{"compound": "ordered PtS0.5SeTe0.5", "space_group": "#4", "system": "atomically thin sheet, 1-layer", "method": "rev-vdW-DF2", "orientationally averaged effective hole mass (harmonic average) [m_0]": 0.707}
{"compound": "LiO2Cl", "space_group": "P42/ncm", "method": "r2SCAN+D3(BJ)", "remark": "doubtful", "orientationally averaged effective hole mass (harmonic average) [m_0]": 4.410}
{"compound": "ordered AlP0.8Sb0.2", "space_group": "#82", "method": "BLYP+D3", "orientationally averaged effective hole mass (harmonic average) [m_0]": 0.344}
{"compound": "Ge6TeSe2S3", "space_group": "#1", "method": "rev-vdW-DF2", "orientationally averaged effective hole mass (harmonic average) [m_0]": 0.199, "Ge6TeSe5–Ge6TeS5 mixing energy (Cm endmembers as reference) [meV per atom]": 3.531}